DFT results

| Compound | Space group | Method | Result |
|---|---|---|---|
| F₆Hg₂Re | Cmmm, #65 | r2SCAN+rVV10 | nearest-neighbour bond length d(Re–F) 1.89 Å; nearest-neighbour Hg–Hg distance 2.72 Å |
| MnNiPt₃ | Cmcm, #63 | DFT-r2SCAN | nearest-neighbour bond length d(Mn–Pt) 2.64 Å; nearest-neighbour bond length d(Ni–Pt) 2.64 Å |
| Ir₂Si₂Tb | P4/nmm, #129 | DFT-r2SCAN | nearest-neighbour bond length d(Ir–Si) 2.36 Å; nearest-neighbour bond length d(Tb–Ir) 3.13 Å |
| CaGa₂Pt | Cmcm, #63 | DFT-r2SCAN | nearest-neighbour bond length d(Pt–Ga) 2.60 Å; nearest-neighbour bond length d(Ca–Pt) 2.90 Å |
| AgK₂Se₄Ta | Fddd, #70 | r2SCAN+rVV10 | nearest-neighbour bond length d(Ta–Se) 2.41 Å; nearest-neighbour bond length d(Ag–Se) 2.64 Å; nearest-neighbour bond length d(K–Se) 3.43 Å |
| RhPt | C2/m | DFT-r2SCAN | nearest-neighbour Rh–Rh distance 2.69 Å; nearest-neighbour bond length d(Rh–Pt) 2.71 Å |
| Br₂Cl₄K₂Tc | C2/m, #12 | r2SCAN+rVV10 | nearest-neighbour bond length d(Tc–Cl) 2.36 Å; nearest-neighbour bond length d(Tc–Br) 2.52 Å; nearest-neighbour bond length d(K–Cl) 3.29 Å |
| ScTiZr₄ | C2/c, #15 | DFT-r2SCAN | nearest-neighbour bond length d(Zr–Ti) 2.91 Å; nearest-neighbour bond length d(Sc–Zr) 3.05 Å |
| Fe₄MgNb | F4̄3m, #216 | DFT-r2SCAN | nearest-neighbour Fe–Fe distance 2.41 Å; nearest-neighbour bond length d(Mg–Fe) 2.85 Å; nearest-neighbour bond length d(Nb–Fe) 2.85 Å |
| CsNa₂P | Pmmn, #59 | r2SCAN+rVV10 | nearest-neighbour bond length d(Na–P) 2.90 Å; nearest-neighbour bond length d(Cs–Na) 3.72 Å |
| Mn2Ir5GaB2 | P4/mbm | DFT-r2SCAN | nearest-neighbour bond length d(Ir–B) 2.15 Å; nearest-neighbour bond length d(Ir–Ga) 2.56 Å; nearest-neighbour bond length d(Mn–B) 2.61 Å |
| Au₃Bi₄Y₃ | I4̄3d, #220 | r2SCAN+rVV10 | nearest-neighbour bond length d(Au–Bi) 2.85 Å; nearest-neighbour bond length d(Y–Au) 3.08 Å |